Simulation summary

Within DFT (r2SCAN), SbSi3TiZr (space group Cmcm) is found to have an enthalpy of formation of -0.6 eV per atom.

Within DFT (r2SCAN), Lu5Ni2Sb (space group I4/mcm) is found to have an enthalpy of formation of -0.6 eV per atom.